{"compound": "α-cristobalite SiO2(101) with 4.9 single silanols per nm²", "system": "reaction Zr-O-H* + TiCl4 → Zr-O-TiCl3* + HCl (next cycle's ligand exchange; following O-H* + ZrCl4 → O-ZrCl3* + HCl and then O-ZrCl3* + H2O → O-ZrCl2(OH)* + HCl and then O-ZrCl2(OH)* + H2O → O-ZrCl(OH)2* + HCl and then O-ZrCl(OH)2* + H2O → O-Zr(OH)3* + HCl; the grafted Zr is bonded to one O and one OH of the surface), 1.63 nm² cell", "method": "r2SCAN+rVV10", "remark": "other bonds change too", "saddle-point distance R(H···Cl) of the bond formed in the reaction [Å]": 1.39, "saddle-point distance R(Ti···O) of the bond formed in the reaction [Å]": 1.89, "TS bond length of the scissile O-H bond [Å]": 1.50, "TS bond length of the scissile Ti-Cl bond [Å]": 2.64, "lower limit on ν_i of the TS imaginary mode [1/cm]": 370}